Computed values

Calculations on FrDySe2 (R-3m) with r2SCAN+rVV10 yield a formation energy of -2.00 eV per atom. Calculations on the (0001) face of FeAl2Si (P6_3/mmc) (spin polarization neglected) with DFT-r2SCAN yield a specific surface energy of 1.70 J/m2. Calculations on GeTeO5 (P2_1/c) with r2SCAN+rVV10 yield an energy separation to the next conduction band at the CBM of 1.73 eV, a smallest separation ΔE_min to the next band for near-edge hole states of 0.00 eV, a hole effective mass in the lightest direction of 2.86 m_e, a highest hole effective mass in any crystal direction of 6.87 m_e, a depth of the highest opposite-spin valence state below the valence band maximum of 0.00 eV and an energy separation to the next band at the valence band maximum of 0.08 eV. Calculations on ThHfMoRe3 (P63mc) (no spin) with DFT-r2SCAN yield a formation energy of -0.08 eV per atom. With HSEsol, we obtain for wurtzite-derived Zn2SbN3 (Cmc21) a formation energy of 0.04 eV per atom. With r2SCAN+rVV10, we obtain for Mg3ZnN2F2 (Imm2) a formation energy of -1.83 eV per atom. Calculations on BeGaSiN3 (P2_1) with DFT-HSE06 yield a magnetic moment per atom of 0.00 Bohr magnetons per atom. Calculations on a H interstitial defect (H_i) in CoRuP2 (P2_1/m) with DFT-r2SCAN yield a H binding energy (one added atom) of -1.26 eV, a lattice volume expansion due to a single hydrogen interstitial of 4.0 Å3 and a change in total magnetic moment of the cell on adding one H atom of 0.00 μ_B.